Q: What does B3LYP-D4/C-PCM give for the second transition state in the aqueous cleavage of the Si-P bond of SiH2(OH)-PH2 (a cluster model of phosphorus-doped silicon) by HF2⁻ (3 further explicit waters, etchant at 1 mol/L, associative path; at this point: Si-P breaks and H transfer)?
A: The Si–P distance to the leaving group is 2.572 Å and the imaginary frequency (absolute value) is 382 cm^-1.